DFT results

1. S6 Sn1 Ta1 Zr1 in #8: PBE+D3(BJ) unit-cell edge length a 13.03 Å, lattice constant b 3.534 Å, length of lattice vector c 8.505 Å, mass density 5.076 g/cm3, nearest-neighbor distance averaged over all atoms 2.499 Å, angle β between the conventional lattice vectors a and c 103.0 deg
2. CuCdSn2O6 in R3: DFT-PBEsol formation energy from the elements -1.32 eV atom⁻¹
3. (010) N1 O2 Sr1 Ta1 surface in #26, d<sub>slab</sub> = 17.2 Å: MACE-MPA-0 (machine-learned potential) surface formation energy 1.40 J/m2
4. (100) Ge1 Si3 Ta1 Ti1 surface in #5, d<sub>slab</sub> = 6.3 Å: MACE-MPA-0 (machine-learned potential) surface formation energy 1.76 J/m2